Formula  Case  Functional  Remark  Total formation energy of the relaxed residual defects [eV]
MoS2  recoiling Mo atom, 2H polytype, bonded to 6 S, 150-atom cell at 0 K, at r2SCAN+rVV10's lattice, kicked about 3° off [10-10], 65° from pointing at a bonded neighbour, on a line that passes 1.4 Å from the Mo atom 2.8 Å ahead, one trajectory after a recoil of 51.4 eV  r2SCAN  not checked against measurements; run without spin, though a magnetic state lies lower  9.20